Crystal; Symmetry; Theory; Result
MgBeTe2; Pmn2_1, no. 31; r2SCAN+rVV10; distance to the next valence band 0.12 eV
BaAlH4I; C2/m, no. 12; HSE06 hybrid DFT; calculated band gap 4.04 eV
Cu2HgGeTe2Se2; C2, no. 5; r2SCAN+rVV10; "shear modulus 23.0 GPa; Young's modulus 61.2 GPa; Poisson ratio 0.33; density 6.64 g/cm³; hydrostatic bulk modulus 60.0 GPa; universal anisotropy index 0.93"
Cr3RhIr4; I4/mmm; r2SCAN meta-GGA; "states at the Fermi level per eV per atom of its element (Cr 3d) 0.72; states at the Fermi level per eV per atom of its element (Rh 4d) 0.56; states at the Fermi level per eV per atom of its element (Ir 5d) 0.61"